Simulation summary

1. monoclinic SrHfNi₄Si₄ (C2/m), (010) biaxial strain, ε∥ = +3%, ε⊥ = 0: MACE-MPA-0 (machine-learned potential) energy relative to the unstrained cell 22.35 meV/atom, mean in-plane stress, positive in tension 7.501 GPa
2. WRe$_{3}$S$_{4}$Te$_{4}$ (#160): r2SCAN+SOC (remark: doubtful: it includes the strain energy of another functional's geometry) formation energy -0.5 eV/atom
3. η-Cu2In (P63/mmc): WC density of states within about 0.2 eV of the Fermi level 0.184 states/eV per atom
4. TiVO$_{4}$ (#119): DFT (PBE) density of states within about 0.2 eV of the Fermi level 0.546 states/eV per atom, spin polarisation near the Fermi level 95.31 %, largest spin moment on one atom 0.793 μB, energy relative to the P21/c structure -3.50 meV/atom
5. Mg2MnZnO4 (P4mm): DFT (PBEsol) (remark: not the ground state) lowest optical phonon at the zone centre (negative if imaginary) 113.6 cm⁻¹
6. Bi$_{2}$Te$_{2}$S (#166), +3.6% biaxial strain parallel to (0001): PBE+D3(BJ) lattice constant a 4.400 Å, lattice constant c 28.15 Å, density 7.444 g/cm³, mean distance to the nearest neighbour 3.042 Å, shortest distance from Te to its first shell of neighbours 3.068 Å, longest distance from Te to its first shell of neighbours 3.068 Å [observed: unstrained Bi2Te2S (tetradymite, R-3m): a = 4.238, c = 29.589 Å, density = 7.5 g/cm³ (natural mineral)]
7. PbO, sheet: HSE06 hybrid DFT electron affinity 1.8 eV
8. Cu$_{2}$CdTiTe$_{4}$ (#121), -0.5% [110] uniaxial strain: DFT (PBEsol) energy relative to the unstrained cell 0.093 meV/atom, uniaxial stress, positive in tension -0.203 GPa
9. Co2PI (P-6m2), at 15 GPa: DFT (PBEsol) density of states within about 0.2 eV of the Fermi level 0.681 states/eV per atom, mean Fermi velocity 3.348 10⁵ m/s
10. PtV$_{2}$P$_{2}$Br$_{2}$ (#12), +2% [100] uniaxial strain: DFT (PBE) longest distance from V to its first shell of neighbours 2.378 Å, mean transverse strain -0.709 %
11. Al$_{2}$Cu (#164), +2% biaxial strain parallel to (0001): DFT (PBE) (remark: doubtful) mean Fermi velocity 9.927 10⁵ m/s
12. KTiSn2O6 (Amm2): SevenNet-0 (machine-learned potential) volume 20 Å³/atom
13. Pb2GaBiO6 (P4/mmm): LAK calculated band gap 0.0 eV
14. Ni$_{3}$ISn$_{2}$N (#160), -0.5% [1-100] uniaxial strain: MACE-MPA-0 (machine-learned potential) energy relative to the unstrained cell 0.054 meV/atom, uniaxial stress, positive in tension -0.203 GPa
15. YZnGaO$_{4}$ (#160): DFT (PBEsol) lattice constant a 3.443 Å, lattice constant c 25.03 Å, density 5.585 g/cm³, mean distance to the nearest neighbour 1.982 Å, shortest distance from Zn to its first shell of neighbours 1.960 Å, longest distance from Zn to its first shell of neighbours 2.038 Å
16. Hf3W2N5 (R-3m): revPBE (remark: doubtful: it includes the strain energy of another functional's geometry) formation energy -0.8 eV/atom